DFT results

melt-quenched amorphous InGaZnO₄ (quench rate 3 K/ps), Zn atom (bonded to 4 O; to 5 O without the defect; 3.64 Å from the defect) at interstitial H (charge -1; as a hydroxyl; nearest metals Ga at 2.6 Å, Ga at 2.6 Å, Zn at 3.1 Å, Zn at 3.1 Å and Zn at 3.2 Å) / LAK on r²SCAN geometries (remark: such values missed their lab check; a learned potential made the glass; metals trap two of the electrons, and in HSE06 such forms are almost never as stable as charge +1; includes a lasting rearrangement of the glass) / ⁶⁷Zn quadrupolar coupling constant C_Q 33.6 MHz
amorphous mixed oxide of indium, gallium and zinc in the atomic proportions 1:1:4, Zn atom (bonded to 4 O at 1.95 to 2.07 Å), non-defective cell, melt-quench realization 3 / LAK on r²SCAN geometries (remark: such values missed their lab check; a learned potential made the glass) / ⁶⁷Zn quadrupolar coupling constant C_Q 47.9 MHz